Calculated properties

r2SCAN+rVV10 run on adsorbed C₂H₄ on the NH-terminated TiN(111) surface, with NH groups occupying all of the next N positions, adsorbed as the whole molecule, 1.08 per square nanometre (remark: an idealized termination) finished: shortest nonbonded H···H distance between adsorbate and surface = 2.12 Å, maximum change in C–C bond length upon adsorption = 0.002 Å, largest C-H bond length change, adsorbed minus free molecule = 0.002 Å
r2SCAN+rVV10 run on H₂ adsorbed on non-crystalline SiO₂ after drying, with strained, exposed Si atoms and 1.4 free OH per square nanometre, adsorbed as the whole molecule, 0.69 per square nanometre (remark: one small patch, and a learned potential made the glass; the surface is metastable, as it has a lower form) finished: shortest nonbonded H···H distance between adsorbate and surface = 2.12 Å, maximum change in H–H bond length upon adsorption = 0.005 Å
r2SCAN+rVV10 run on SiH2(NHtBu)2 adsorbed on β-Si3N4(0001) with 6.0 F and 6.0 NH per nm², adsorbed as the whole molecule, 0.67 per square nanometre finished: shortest nonbonded H···H distance between adsorbate and surface = 1.83 Å